orthorhombic TaCrMn (space group Imma) by r2SCAN -> states at the Fermi level per eV per atom of its element (Ta 5d) 0.75, states at the Fermi level per eV per atom of its element (Cr 3d) 1.17, states at the Fermi level per eV per atom of its element (Mn 3d) 0.83
monoclinic RhPt2Bi4 (space group C2/m) by r2SCAN -> unscreened plasma energy of free electrons 4.79 eV, least unscreened plasma energy over polarisations 3.80 eV, lowest plasmon 16.13 eV, plasmonic quality −ε1/ε2 at 633 nm 0.37, sunlight absorbed by an opaque piece 34 %, daylight through a 10 nm film 23 %
BeBrF (space group P21/c) by r2SCAN+rVV10 -> energy above hull 14 meV/atom, cohesive energy 4.40 eV/atom, density 3.16 g/cm³
rhombohedral YNiSi2 (space group R-3m) by r2SCAN -> states at the Fermi level 0.30 per eV per atom
orthorhombic VCr2Mn (space group Immm) by r2SCAN -> mean Bader basin volume (V) 11.6 Å³, mean Bader basin volume (Cr) 13.4 Å³, mean Bader basin volume (Mn) 14.4 Å³
tetragonal KAlH4 (space group I41/a) by r2SCAN with spin–orbit coupling -> r2SCAN gap with the coupling 5.15 eV
La6P3Se2S (space group C2/m) by r2SCAN+rVV10 -> states at the Fermi level per eV per atom of its element (La 5d) 0.60, states at the Fermi level per eV per atom of its element (La 4f) 0.097, states at the Fermi level per eV per atom of its element (P 3p) 0.064, states at the Fermi level per eV per atom of its element (Se 4p) 0.064, states at the Fermi level per eV per atom of its element (S 3p) 0.058
orthorhombic NiSeCl (space group Pmmn) by r2SCAN+rVV10 -> plasma frequency 2.51 eV, rms Fermi velocity 3.72 ×10⁵ m/s, resistivity times mean free path 32.7 ×10⁻¹⁶ Ω m², lowest plasma frequency 1.44 eV, highest plasma frequency 3.47 eV, resistivity times mean free path along best axis 22.3 ×10⁻¹⁶ Ω m²
NaPuBr6 (space group R-3) by HSE06 -> calculated least direct gap 1.45 eV
monoclinic AgMn3O8 (space group C2/m) by r2SCAN+U -> net moment 0.50 μB per atom
C9H20O4S2 (space group P-1) by r2SCAN+rVV10 shifted to the HSE06 gap -> refractive index at 589 nm (at 30° from a) 1.61, refractive index at 589 nm (nearly perpendicular to the ac plane) 1.63, refractive index at 589 nm (at 36° from c) 1.64
vanadocene (C10H10V) by r2SCAN+rVV10 -> calculated least direct gap 2.30 eV